First-principles data

At the r2SCAN meta-GGA level, the (112) tetragonal AlPdCaSi<sub>2</sub> surface [No. 119] shows an E<sub>surf</sub> of 1.1 J/m^2.

At the r2SCAN meta-GGA level, the (001) tetragonal GaPtBaO surface [No. 129] shows an E<sub>surf</sub> of 0.5 J/m^2.

At the r2SCAN+rVV10 level, the (0001) surface of Sr12Ca4BiAs3Te10 [R3m] shows an E<sub>surf</sub> of 0.6 J/m^2.

At the DFT (PBEsol) level, the (013) orthorhombic IrZrSi surface [No. 62] shows an E<sub>surf</sub> of 2.4 J/m^2.